Formula & Case & Method & Remark & 8 eV total electron ionisation (EI) cross-section [Å²] & 10 eV total electron ionisation (EI) cross-section [Å²] & 12 eV total electron ionisation (EI) cross-section [Å²] & 15 eV total electron ionisation (EI) cross-section [Å²] & 20 eV total electron ionisation (EI) cross-section [Å²] & 30 eV total electron ionisation (EI) cross-section [Å²] \\
\hline
gaseous VH(NHMe)3 & name: hydridotris(methylamido)vanadium & binary-encounter-Bethe (BEB) theory on Hartree-Fock orbitals with an ωB97M-V threshold & not checked against measurements; its ionization threshold is unsure & 0.0429 & 0.246 & 1.04 & 2.76 & 6.77 & 12.8 \\